First-principles data

RPBE//rev-vdW-DF2 predicts that the reaction CH3CH2OH* → CH3CHOH* + H* on Mo(110) precovered with 1.7 C6H6 per nm² (1.75 nm² cell) (remark: not checked against measurements) has a reaction energy E_rxn, non-interacting separate adsorbates of 0.00 eV. r²SCAN ΔSCF on r²SCAN+rVV10 geometries gives a surface Zr atom (bonded to 6 O, and to N of the adsorbate; 1.5 Å below the adsorbate-free surface's top heavy atom) beside the adsorbed product of the step O-Zr(C5H5)(NMe2)2* + O3 → O-Zr(C5H5)(NMe2)(NMeCH2-OOOH)* (earlier: ZrCp(NMe2)3 binds at O-H and loses NMe2 as HNMe2) on hydroxylated (1̄11) surface of monoclinic ZrO₂ with 4.5 bridging OH groups per nm² (adsorbed at an areal density of 0.75/nm²) (remark: its lab check passed, but had no case like this; the product may have lower forms; less sure for a transition metal in a compound) a zirconium 3d5/2 core-electron binding energy shift (ΔCEBE) from the same level in the substrate of -0.24 eV, an initial-state term of ΔE_B(Zr 3d5/2) relative to the substrate line of -0.23 eV and a screening component of the substrate-referenced zirconium 3d5/2 binding-energy shift of -0.01 eV. DFT (r2SCAN) gives an O atom (bonded to 2 In and 1 Ga; to 2 In and 2 Ga without the defect; 2.98 Å from the defect) at an O vacancy holding one H (charge +1; as H on metal; the missing O was bonded to 1 In, 1 Ga and 1 Zn; nearest metals Ga at 1.9 Å, Zn at 1.9 Å, In at 2.2 Å, Ga at 3.5 Å and Ga at 3.5 Å) in a-InGaZnO₄ (cooling rate 3 K/ps) (remark: not checked against measurements; a learned potential made the glass; without the cell's charged background, about 0.2 eV higher per unit of positive charge; with the core hole its sign may differ) an O 1s binding energy shift without final-state effects, relative to the O average in the defect-free film of 0.33 eV and an initial-state O 1s core-level shift (CLS) from the same atom's binding energy in the pristine structure of -0.10 eV. rev-vdW-DF2 predicts that Ir(100) slab with a CH₂CHCHCH₂ adsorbate layer (surface cell area 1.19 nm²) (remark: a forced packing, past saturation) has an E_ads per adsorbate at 4.2 nm⁻² (average, negative = bound) of -2.03 eV. HSE06-D3(BJ)//r²SCAN+rVV10 gives the reaction SnH3* + F* → Sn vacancy + SnH3F(g) at a top Sn atom (originally bonded to 6 F) on (001) SnF₄ surface (1.65 nm² surface cell) (remark: not checked against measurements; a state may be metastable) an energy to desorb the etch product of 3.42 eV. transition-state theory with Eckart tunneling on ωB97M-V//ωB97X-D3(BJ) gives the gas-phase reaction Mo((CH3)3CN)2(N(CH3)2)2 + SiH3OH → Mo((CH3)3CNH)((CH3)3CN)(N(CH3)2)2(OSiH3) (second reactant: a molecular model of a lone silanol, in its smallest model; surface modeled: silica) (remark: not checked against measurements) a log10 of the fraction of collisions leading to reaction at 100 °C (high-pressure limit) of -9.0, a log10 of the fraction of collisions leading to reaction at 200 °C (high-pressure limit) of -8.6, a log10 of the fraction of collisions leading to reaction at 300 °C (high-pressure limit) of -8.2 and a log10 of the fraction of collisions leading to reaction at 400 °C (high-pressure limit) of -8.0. RPBE on r²SCAN geometries gives Cd diffusing by the vacancy mechanism in C1 Nb1 in Fm3̄m, no. 225 (C-site substitutional–vacancy pair, vacancy also on the C site) (remark: the same calculation in r2SCAN missed its lab check; the ideal crystal is unstable in this method) a diffusion activation energy at constant vacancy concentration of 2.77 eV. DFT (r2SCAN) predicts that an excess Rh atom in non-crystalline MgAl₂O₄ (charge state q = 0, lowest-energy site per supercell, averaged over supercells) (remark: not checked against measurements; a learned potential made the glass) has a solution energy with bulk rhodium as the reference state of 3.39 eV and a solution energy referenced to the isolated Rh atom of -2.02 eV. hybrid DFT (HSE06) predicts that Ga at the As site near the cation-terminated In₀.₅Ga₀.₅As(001) interface with Al₂O₃ on top (site bound to 2 Ga and 2 In in In₀.₅Ga₀.₅As, 4.7 Å from interface 2, where its lower cation-terminated (001) face meets Al₂O₃) (remark: one site in one model) has a total spin magnetic moment (q = -2) of 0.00 μB, a shortest bond length of the Ga atom, to Ga, charge state -2 of 2.402 angstrom and an IAO charge of the Ga atom, charge state -2 of -0.44 e. PBEsol at r²SCAN's lattice predicts that Te on P's site next to interstitial H in zinc-blende GaP in F-43m (charge 0, C3v symmetry) (remark: the cell may be too small) has a H-Ga bond distance at the defect in the 64-site cell with one k-point of 1.643 angstrom. HSE06 on r²SCAN geometries gives an O atom (of a hydroxyl; neighbours Ga at 2.02 Å (which has 5 O), Ga at 2.03 Å (5 O); H at 0.973 Å; 0.97 Å from the defect) at interstitial H (charge -1; as a hydroxyl; nearest metals Ga at 2.3 Å, Ga at 2.5 Å, Ga at 2.6 Å, Ga at 2.7 Å and Ga at 2.9 Å) in amorphous In-Ga oxide (In:Ga = 1:5) (remark: such values missed their lab check; a learned potential made the glass; metals trap two of the electrons, and in HSE06 such forms are almost never as stable as charge +1; includes a lasting rearrangement of the glass) a ¹⁷O NMR quadrupolar coupling parameter C_Q of -5.66 MHz and an EFG asymmetry parameter η of 0.27. r²SCAN molecular dynamics gives the recoil ejection of W from the surface of initially clean W(110) surface with F at a coverage of 4.7 × 10¹⁴ cm⁻² (0 K, 0.85 nm² cell, one trajectory: W kicked outward along the normal with 11.67 eV, 10 W-W and 1 W-F bonds to the surface, 1.59 Å below the topmost atom) an E_⊥(W) at t = 15.73 fs of 10.28 eV, an E_⊥(W) at t = 33.07 fs of 7.93 eV, an E_⊥(W) at t = 49.13 fs of 6.50 eV, an E_⊥(W) at t = 72.01 fs of 4.77 eV, an E_⊥(W) at t = 94.9 fs of 3.40 eV and an E_⊥(W) at t = 124.32 fs of 2.31 eV. r²SCAN+rVV10//rev-vdW-DF2 gives Al(C₂H₅)₃(ads) → Al(C₂H₅)₂(ads) + C₂H₅(ads) on RuAl(100) (Al termination, Cl precoverage 5.6 nm⁻²) (surface cell area 1.07 nm²) (remark: the same calculation in rev-vdW-DF2 missed its lab check on clean surfaces' barriers; the search may have missed a lower arrangement of the layer; it binds differently on the clean surface) a coverage-induced shift of the transition-state energy from its clean-surface value, both relative to the gas phase of -0.62 eV. r²SCAN molecular dynamics predicts that the recoil ejection of O from the surface of initially clean Cu(111) surface with O at a coverage of 9.1 × 10¹⁴ cm⁻² (primary knock-on atom O in the topmost position, 3 O–Cu bonds to the slab, directed along the normal toward vacuum, 0.66 nm² cell, 0 K) (remark: not checked against measurements) has an estimated residual outward kinetic energy of O after escape, for a recoil energy of 6.88 eV of 0.19 eV and an estimated residual outward kinetic energy of O after escape, for a recoil energy of 9.214 eV of 2.65 eV. optB86b-vdW predicts that a bilayer of GaSe-type GaInTe2 (Te-Ga-In-Te from the bottom) on GaSe-type GaInTe2 (Te-In-Ga-Te from the bottom) sliding from AbbA BccB to AbbA CaaC stacking (anion positions in capital letters, lowest atomic plane first) (remark: not checked against measurements; sensitive to the choice of valence shells) has a formation energy of a shear domain wall within the FK model of 0.707 eV/nm, a line energy of a tensile domain wall in the Frenkel-Kontorova model of 1.147 eV/nm and a Frenkel–Kontorova soliton width for a tensile wall of 5.39 nm. DD-r²SCAN gives the point defect Au_Zn in O1 Zn1 (spin magnetic moments of 1 and 0 μB in charge states +2 and +1, respectively) (remark: such values missed their lab check) a relaxation energy in charge state +2, from the equilibrium geometry of charge state +1 of 0.64 eV, a mean number of phonons emitted (Huang–Rhys factor) on relaxing in charge state +2 from the charge +1 geometry of 19, an effective phonon energy ħΩ in charge state +2, along the +2/+1 configuration coordinate of 26 meV, a relaxation energy in charge state +1, from the equilibrium geometry of charge state +2 of 0.72 eV, a mean number of phonons emitted (Huang–Rhys factor) on relaxing in charge state +1 from the charge +2 geometry of 20 and an effective phonon energy ħΩ in charge state +1, along the +2/+1 configuration coordinate of 31 meV.